β-LiAlO2: calculated and measured properties

### Density
| source | value | notes |
|---|---|---|
| r²SCAN | 2.72 g/cm³ | calculated |
| HSE | 2.718 g/cm³ | calculated |
| GGA-PBEsol | 2.704 g/cm³ | calculated |
| GGA-PBE | 2.63 g/cm³ | calculated |
| r2SCAN+rVV10 | 2.75 g/cm³ | calculated |
| lab | 2.685 g/cm³ | β, orthorhombic |